Simulation summary

| Crystal | Symmetry | Case | experiment | Functional | Remark | Result |
|---|---|---|---|---|---|---|
| RbCl | #221 | under biaxial strain of +3% in the (111) plane, other dimensions fixed | unstrained RbCl (Fm-3m): static permittivity 4.91 (298 K, at 5 kHz) | DFT-PBE | - | low-frequency dielectric constant 12.9 |
| CoMnTe2 | #164 | - | - | PET-OMat-S (machine-learned potential) | without LO-TO splitting | maximum zone-center phonon frequency (no LO-TO splitting) 174 cm^-1 |
| ordered HfW0.5Mo0.5O4 | #65 | - | - | DFT-PBEsol | - | density of electronic states g(E) within roughly 0.4 eV on either side of the Fermi level 0.410 states/eV per atom; spin polarization near EF -11.51 %; highest spin moment of any atom 1.852 Bohr magnetons |
| Ti3HfCP3 | R3m | - | - | revPBE | - | density of electronic states g(E) within roughly 0.2 eV on either side of the Fermi level 0.490 states/eV per atom |